## AlB2 in P6/mmm, on the lattice of MgB2
DFT (PBEsol) results
density of states within about 0.2 eV of the Fermi level: 0.143 states/eV per atom

## Zn3SeTe2 in P-3m1
AM05 results
remark: doubtful
density of states within about 0.2 eV of the Fermi level: 0.358 states/eV per atom

## TiNb2CN2 in I4mm
r2SCAN meta-GGA results
density of states within about 0.2 eV of the Fermi level: 0.385 states/eV per atom

## EuAgBi in P6_3/mmc, biaxial ε∥ = +1%, (0001) plane
DFT (PBEsol) results
remark: doubtful
density of states within about 0.2 eV of the Fermi level: 0.778 states/eV per atom
spin polarisation near the Fermi level: 86.05 %

## Zr4CN3 in Cmmm, +0.75% biaxial strain in the (001) plane
DFT (PBEsol) results
density of states within about 0.2 eV of the Fermi level: 0.288 states/eV per atom

## 1T-tantalum diselenide, biaxial ε∥ = -4.5%, (0001) plane
r²SCAN+rVV10 results
density of states within about 0.2 eV of the Fermi level: 0.439 states/eV per atom
mean Fermi velocity: 6.384 10⁵ m/s
energy relative to the unstrained cell: 51.11 meV/atom
mean in-plane stress, positive in tension: -8.611 GPa

## MgSnSeTe in P-6m2, under an applied pressure of 1.5 GPa
r²SCAN+rVV10 results
density of states within about 0.2 eV of the Fermi level: 0.497 states/eV per atom

## FeWSn2 in P2_1, biaxial ε∥ = +2.4%, (010) plane
SCAN results
density of states within about 0.2 eV of the Fermi level: 0.534 states/eV per atom
spin polarisation near the Fermi level: -22.89 %
largest spin moment on one atom: 2.665 μB